crystal	system	method	remark	bond dissociation energy at 0 K [eV]
the gas-phase dissociation GaCl2(hmds) → GaCl(hmds) + Cl	hmds: bis(trimethylsilyl)amido	B2GP-PLYP-D3(BJ)//ωB97X-D3(BJ)	not checked against measurements	4.31
gas-phase dissociation MnCp(CO)(CNMe) → MnCp(CO) + CNMe	CNMe: methyl isocyanide	PBE0-D3(BJ)//ωB97X-D3(BJ)	not checked against measurements; a ground state's spin is unsure	1.14
dissociation of gaseous MgH(NiPr2) into MgH and NiPr2	-	PBE0-D3(BJ)//ωB97X-D3(BJ)	not checked against measurements	2.90
gas-phase dissociation YCp2(SiH3) → YCp2 + SiH3	-	ωB97M-V//ωB97X-D3(BJ)	not checked against measurements	2.92
gas-phase TaCl4(CF3COCHCOCF3) → TaCl4 + CF3COCHCOCF3	hfac: hexafluoroacetylacetonato	r2SCAN-D4//ωB97X-D3(BJ)	not checked against measurements	4.31
the gas-phase dissociation WCl5(NHtBu) → WCl4(NHtBu) + Cl	-	B2GP-PLYP-D3(BJ)//ωB97X-D3(BJ)	not checked against measurements	2.20
gas-phase dissociation SiF3(OSiMe3) → SiF2(OSiMe3) + F	-	CCSD(T)//ωB97X-D3(BJ)	not checked against measurements	7.13
gas-phase dissociation TaO(OH)(OtBu)2 → Ta(OH)(OtBu)2 + O	-	PBE0-D3(BJ)//ωB97X-D3(BJ)	not checked against measurements	7.93
dissociation of gaseous AsH2(NiPr2) into AsH2 and NiPr2	-	B2GP-PLYP-D3(BJ)//ωB97X-D3(BJ)	not checked against measurements	2.19
gas-phase dissociation P(SiMe3)Cl2 → P(SiMe3)Cl + Cl	-	PBE0-D3(BJ)//ωB97X-D3(BJ)	not checked against measurements	3.37
gas-phase dissociation PH(NEtMe)2 → P(NEtMe)2 + H	-	PBE0-D3(BJ)//ωB97X-D3(BJ)	not checked against measurements	3.09
gas-phase dissociation Co(CO)2(NO)(NMe3) → Co(CO)(NO)(NMe3) + CO	-	ωB97M-V//ωB97X-D3(BJ)	not checked against measurements; spin-contaminated	1.06
gas-phase dissociation PdMe2(PMe3) → PdMe(PMe3) + CH3	-	PBE0-D3(BJ)//ωB97X-D3(BJ)	not checked against measurements	1.93
gas-phase dissociation BMe2Ph → BMe2 + Ph	-	PBE0-D3(BJ)//ωB97X-D3(BJ)	not checked against measurements	4.82
gas-phase dissociation PMe2(OtBu) → PMe(OtBu) + CH3	-	CCSD(T)//ωB97X-D3(BJ)	not checked against measurements	3.03
the gas-phase dissociation Zr(OMe)4(NHMe2) → Zr(OMe)4 + HNMe2	-	PBE0-D3(BJ)//ωB97X-D3(BJ)	not checked against measurements	0.65
gas-phase dissociation Se(NH2)(OtBu) → Se(NH2) + OtBu	-	PBE0-D3(BJ)//ωB97X-D3(BJ)	not checked against measurements	2.16
gas-phase dissociation P(NH2)(NHtBu)2 → P(NHtBu)2 + NH2	-	r2SCAN-D4//ωB97X-D3(BJ)	not checked against measurements	3.15
the gas-phase dissociation Se(OH)(OtBu) → Se(OH) + OtBu	-	PBE0-D3(BJ)//ωB97X-D3(BJ)	not checked against measurements	2.40
gas-phase dissociation Ni(CO)2(NCMe) → Ni(CO)2 + MeCN	NCMe: acetonitrile	CCSD(T)//ωB97X-D3(BJ)	not checked against measurements; some of this molecule's thresholds have a large triples correction	1.11
gas-phase dissociation SeMe(OSiMe3) → Se(OSiMe3) + CH3	-	B2GP-PLYP-D3(BJ)//ωB97X-D3(BJ)	not checked against measurements	2.48
the gas-phase dissociation Co(CO)2(NO)(thf) → Co(CO)2(thf) + NO	thf: tetrahydrofuran	B2GP-PLYP-D3(BJ)//ωB97X-D3(BJ)	not checked against measurements; spin-contaminated	2.05
the gas-phase dissociation MnI(CO)3 → MnI(CO)2 + CO	-	CCSD(T)//ωB97X-D3(BJ)	not checked against measurements; some of this molecule's thresholds have a large triples correction; a ground state's spin is unsure	1.21
gas-phase dissociation VEt3(OH) → VEt3 + OH	-	r2SCAN-D4//ωB97X-D3(BJ)	not checked against measurements	4.45
dissociation of gaseous Cr(CO)5(N2) into Cr(CO)4(N2) and CO	-	ωB97M-V//ωB97X-D3(BJ)	not checked against measurements	1.54
removal of one chlorine atom from an isolated TiCl4(NH3) molecule to leave TiCl3(NH3)	-	CCSD(T)//ωB97X-D3(BJ)	not checked against measurements; some of this molecule's thresholds have a large triples correction	3.32
gas-phase dissociation Zr(NHMe)(NMe2)3 → Zr(NHMe)(NMe2)2 + NMe2	-	ωB97M-V//ωB97X-D3(BJ)	not checked against measurements	3.76
the gas-phase dissociation BMe2(SiMe3) → BMe(SiMe3) + CH3	-	r2SCAN-D4//ωB97X-D3(BJ)	not checked against measurements	3.91
dissociation of gaseous InCl2(NC4H8) into InCl2 and NC4H8	ligand: pyrrolidino	CCSD(T)//ωB97X-D3(BJ)	not checked against measurements	2.46
gas-phase dissociation MgPh2 → MgPh + Ph	-	PBE0-D3(BJ)//ωB97X-D3(BJ)	not checked against measurements	2.87
gas-phase dissociation CoH(chd) → Co(chd) + H	chd: 1,3-cyclohexadiene	CCSD(T)//ωB97X-D3(BJ)	not checked against measurements; spin-contaminated; a ground state's spin is unsure	3.14
the gas-phase dissociation ScCl2(OSiMe3) → ScCl2 + OSiMe3	-	PBE0-D3(BJ)//ωB97X-D3(BJ)	not checked against measurements	5.76